When orthorhombic ordered Hf0.125Zr0.125Ti0.75N (#69) (under +4.5% shear between [100] and [010]) is calculated with r²SCAN, the mean distance to the nearest neighbour is 2.126 Å, the shortest distance from Zr to its first shell of neighbours is 2.189 Å and the longest distance from Zr to its first shell of neighbours is 2.219 Å.
When tetragonal Ag1 Al1 In1 Li1 S4 (#82) (under +0.75% shear between [001] and [100]) is calculated with HSE, the mean distance to the nearest neighbour is 2.348 Å, the shortest distance from Li to its first shell of neighbours is 2.437 Å and the longest distance from Li to its first shell of neighbours is 2.444 Å.
We ran HSE on rhombohedral ordered Hg0.125Cd0.375Zn0.5Te (#160) (under +2.4% shear between [0001] and [1-100]) and found that its mean distance to the nearest neighbour is 2.704 Å, its shortest distance from Zn to its first shell of neighbours is 2.656 Å and its longest distance from Zn to its first shell of neighbours is 2.721 Å.
We ran HSE on tetragonal C4 Ca1 O4 (#141) ([100] axis strained by +1.6%, remaining dimensions unchanged) and found that its mean distance to the nearest neighbour is 1.367 Å, its shortest distance from C to its first shell of neighbours is 1.204 Å and its longest distance from C to its first shell of neighbours is 1.256 Å.
We ran r²SCAN on orthorhombic Al6 Ta1 V1 (#65) (+2% (010) biaxial strain, out-of-plane dimension fixed) and found that its mean distance to the nearest neighbour is 2.670 Å, its shortest distance from V to its first shell of neighbours is 2.628 Å and its longest distance from V to its first shell of neighbours is 2.870 Å.
When scheelite-type SrZnF4 (+1.5% (100) biaxial strain, out-of-plane dimension fixed) is calculated with r²SCAN, the mean distance to the nearest neighbour is 2.027 Å, the shortest distance from Sr to its first shell of neighbours is 2.498 Å and the longest distance from Sr to its first shell of neighbours is 2.540 Å.
When rhombohedral Au6 Bi1 In5 (#155) ([1-100] axis strained by +4.5%, remaining dimensions unchanged) is calculated with r²SCAN, the mean distance to the nearest neighbour is 2.826 Å, the shortest distance from Bi to its first shell of neighbours is 3.021 Å and the longest distance from Bi to its first shell of neighbours is 3.054 Å.
When ZrMo2 (Fd-3m) (on the lattice of ZrCo2) is calculated with r²SCAN, the mean distance to the nearest neighbour is 2.557 Å and the mean distance from the Mo site to its 6 nearest neighbours is 2.418 Å.
When orthorhombic Al1 As4 In5 Sb2 (#25) (under +3.6% shear between [010] and [100]) is calculated with r²SCAN, the mean distance to the nearest neighbour is 2.631 Å, the shortest distance from Al to its first shell of neighbours is 2.536 Å and the longest distance from Al to its first shell of neighbours is 2.651 Å.
We ran r²SCAN on orthorhombic S1 Te1 V1 (#24) (in the unit cell of SnSTe) and found that its mean distance to the nearest neighbour is 2.338 Å and its mean distance from the V site to its 2 nearest neighbours is 2.219 Å.
When monoclinic Cs1 Ga1 Se3 (#9) (under +3% shear between [100] and [010]) is calculated with HSE, the mean distance to the nearest neighbour is 2.645 Å, the shortest distance from Cs to its first shell of neighbours is 3.698 Å and the longest distance from Cs to its first shell of neighbours is 4.086 Å.
We ran HSE on β-BeO ([100] axis strained by -3%, remaining dimensions unchanged) and found that its mean distance to the nearest neighbour is 1.601 Å, its shortest distance from O to its first shell of neighbours is 1.601 Å and its longest distance from O to its first shell of neighbours is 1.654 Å.